{"formula": "Ga4AlP5", "sg": "R3m", "case": "(11-20) surface, 7.6 Å film", "xc": "DFT (LDA)", "electron affinity [eV]": 4.51}